Compound; Symmetry; System; Method; Remark; Result
amorphous Si3N4 film surface with NH2 and NH site densities of 4.3 and 4.3 nm⁻², respectively; -; "reaction [C5H7O2]* + Hf(OiPr)4 → OiPr* + [C5H7O2]Hf(OiPr)3 (Hf(OiPr)4 = tetraisopropoxohafnium) at a full inhibitor layer of acetylacetone (enol) (bound by Hacac + NH2* → C5H7O2* + NH3; 3.4 per nm²), less one molecule per cell,, A = 1.16 nm² per cell"; rev-vdW-DF2//r2SCAN+rVV10; "not checked against measurements; crowded by its periodic images; its edge-sharing tetrahedra may be unusually reactive; one patch of a glass that a learned potential made; the slab has a lower form"; activation barrier from the adsorbed state 3.01 eV
HZO; #7; yttrium incorporated on the zirconium sublattice (Y_Zr), ferroelectric orthorhombic phase with alternating (001) planes of Hf and Zr, q = -1; r2SCAN meta-GGA; such values missed their lab check; "oxygen 1s initial-state core-level shift (CLS) in binding energy with respect to the pristine crystal, for the one atom with the lower value among 2 inequivalent types 2.2 Å from the center of the defect -0.53 eV; initial-state ΔE_B(O 1s) w.r.t. perfect crystal (one atom at r = 2.2 Å from defect center, higher-valued of 2 site types at this r) -0.40 eV; oxygen 1s initial-state chemical shift in binding energy, referenced to the perfect lattice and averaged over the 2 atoms in the lower-valued of 2 distinct sets lying 2.3 Å from the centre of the defect -0.42 eV; average initial-state O 1s core-level shift (CLS, binding-energy scale) from pristine bulk for 2 atoms in the shell 2.3 Å from the defect center, higher in value of the shell's 2 environments -0.34 eV; initial-state shift in O 1s core-electron binding energy (ΔCEBE) from its perfect-crystal value, for a single atom 2.4 Å from the defect center -0.28 eV; initial-state shift in O 1s core-electron binding energy (ΔCEBE) from its perfect-crystal value, for a single atom 3.1 Å from the defect center -0.11 eV"